| Formula | Symmetry | Case | Theory | Remark | Result | experiment |
|---|---|---|---|---|---|---|
| Ti3W3Al2C4 | P3m1 | +1.6% uniaxial strain along [0001] | DFT-PBEsol | - | D(E) averaged from about 0.4 eV below to about 0.4 eV above EF 0.389 states/eV per atom; strain energy per atom 2.927 meV/atom; uniaxial tensile stress (negative in compression) 4.970 GPa | - |
| GaNiO3 | P63/mmc | - | DFT-PBEsol | - | average volume per atom 9.9 A^3/atom | - |
| Ba2SrRuS6 | I4/m | - | mBEEF | - | largest single-site spin moment (m_max) 0.000 μ_B | - |
| B4Mo3 | Immm | at the lattice parameters of Cr3B4 | DFT (LDA) | - | D(E) averaged from about 0.2 eV below to about 0.2 eV above EF 0.338 states/eV per atom | - |
| Fe5Ni2PdPt2 | P4/mmm | +2.4% equibiaxial strain in (100), other strain components zero | DFT-PBEsol | - | net spin moment 1.64 μB/atom | - |
| Pd5TeV | P4/mmm | under uniaxial strain of -0.75% in the [001] direction | CHGNet 0.3.0 (machine-learned potential) | - | average volume per atom 17.2 A^3/atom | - |
| SiO2 | P6222 | - | DFT-r2SCAN | - | unit cell dimension a 5.062 angstrom; c-axis length 5.544 angstrom; ρ 2.433 g/cc; average nearest-neighbour interatomic distance 1.609 angstrom; smallest separation between any silicon atom and another atom 1.609 angstrom | a = 5.01, c = 5.47 Å (high quartz (hexagonal), high-temperature form), density 2533 kg/m³ (β-quartz, high-temperature phase) |
| CoO6WY2 | R-3 | ferromagnetic order | DFT-r2SCAN | - | net spin moment 0.30 μB/atom | - |
| Au4Cu3 | I4/mmm | - | DFT-PBEsol | - | lowest zone-center optical phonon frequency (negative if imaginary) 51.18 1/cm | - |
| C3Cl6 | P-1 | - | rVV10 | - | ρ 2.159 g/cc; average nearest-neighbour interatomic distance 1.651 angstrom; unit cell dimension a 7.238 angstrom; cell length b 7.478 angstrom; c-axis length 7.668 angstrom; mean first-shell distance at the Cl site 1.771 angstrom | - |
| BaGdMn4O7 | Cmc21 | - | PBE+U | - | net spin moment 0.49 μB/atom | - |
| BaFeMnP2 | I-4m2 | - | optB88-vdW | - | D(E) averaged from about 0.4 eV below to about 0.4 eV above EF 0.866 states/eV per atom; spin polarization P close to the Fermi level -32.26 %; largest single-site spin moment (m_max) 0.809 μ_B | - |
| Se5V2 | Pmmn | - | DFT (LDA) | doubtful: the gap is so narrow that the bands may be crossed or inverted | calculated direct gap Eg,dir 0.242 eV | - |
| Al2Fe2Y | I4/mmm | - | PBEsol+SOC | - | D(E) averaged from about 0.2 eV below to about 0.2 eV above EF 1.151 states/eV per atom; largest single-site spin moment (m_max) 1.358 μ_B; maximum absolute local orbital moment 0.094 μ_B | - |
| Pt2S6V | R-3 | ferromagnetic (10-10) planes stacked antiferromagnetically | HISS | doubtful: it includes the strain energy of another functional's geometry | relative energy vs. FM start -136.8 meV per V atom | - |
| Pt5Ta4 | I4/mmm | - | DFT-PBEsol | - | enthalpy of formation -0.52 eV atom⁻¹ | - |
| C6FI2N3O6 | C2 | +2% uniaxial strain along [001], other dimensions held | r2SCAN+D3(BJ) | - | calculated band gap 2.22 eV | - |
| C11H12FIN4O3 | P1 | - | rVV10 | - | calculated direct gap Eg,dir 2.924 eV | - |
| S6SnTa2 | P-1 | - | SevenNet-l3i5 (machine-learned potential) | doubtful: it includes the strain energy of another functional's geometry | enthalpy of formation -0.75 eV atom⁻¹ | - |
| CuPdTa4 | P4/mmm | - | DFT-r2SCAN | - | calculated band gap 0.00 eV | - |
| C6H8F4Hg2N2 | P-1 | - | HSE06+D3(BJ) | - | enthalpy of formation -0.47 eV atom⁻¹ | - |
| Ga4NAs2Sb | R3m | - | PET-OMat-S (machine-learned potential) | - | Hill shear modulus 20.87 GPa; Young's modulus (Voigt–Reuss–Hill average) 56.05 GPa; single-crystal elastic constant C11 79.82 GPa; single-crystal elastic constant C12 57.90 GPa; single-crystal elastic constant C13 33.93 GPa; single-crystal elastic constant C33 126.2 GPa | - |
| Ga2GeIr2 | P-3m1 | - | DFT-PBEsol | doubtful: it relaxed to a cell whose proportions differ from the given one's by over 8% | average volume per atom 15.8 A^3/atom | - |
| HfO8Ti2V | C222 | biaxially strained by +1.6% in the (100) plane | DFT-r2SCAN | - | largest single-site spin moment (m_max) 0.942 μ_B; strain energy per atom 3.754 meV/atom; average in-plane stress (σxx + σyy)/2 (tensile > 0) 3.341 GPa | - |
| MoSe2 | P-6m2 | at 4 GPa | DFT-PBEsol | - | directional harmonic mean hole mass ⟨1/mh*⟩⁻¹ 0.968 mₑ | MoSe2 (phase not stated): hole mass 0.67 m_e (monolayer, spin-resolved, lighter of two spin-split valence bands) |
| Ag2CoSc3 | P4/mmm | +2.25% equibiaxial strain in (001), other strain components zero | DFT-PBEsol | doubtful | strain energy per atom 11.04 meV/atom | - |
| CdPb4S4Te | I4/m | - | TPSS | doubtful: it includes the strain energy of another functional's geometry | enthalpy of formation -0.49 eV atom⁻¹ | - |
| C4Nb4Zr | I4/m | - | PET-MAD-S 1.6 (machine-learned potential) | - | bulk modulus K 211 GPa | - |
| SnTe4W | Cm | - | DFT-r2SCAN | doubtful: it includes the strain energy of another functional's geometry | enthalpy of formation 0.07 eV atom⁻¹ | - |
| GaO3Si | P-31m | +2.25% shear deformation between [1-100] and [0001] | DFT-HSE06 | - | average nearest-neighbour interatomic distance 1.799 angstrom; minimum first-shell distance around Si 1.770 angstrom; maximum first-shell bond length around silicon 1.775 angstrom | - |
| KS2Se2SiY | P21 | - | DFT-r2SCAN | - | enthalpy of formation -1.55 eV atom⁻¹ | - |
| GaNbO2 | R-3m | - | DFT-PBEsol | - | D(E) averaged from about 0.2 eV below to about 0.2 eV above EF 0.356 states/eV per atom; mean Fermi speed 5.594 10⁵ m/s | - |